Simulation summary

We ran r2SCAN on a single Ru vacancy in amorphous Ru70Ta30 (site average) (remark: not checked against measurements; a learned potential made the glass; sites were chosen for an easy hop of the host's atom) and found that its energy barrier for a neighboring Ru atom to hop into the vacancy is 0.48 eV.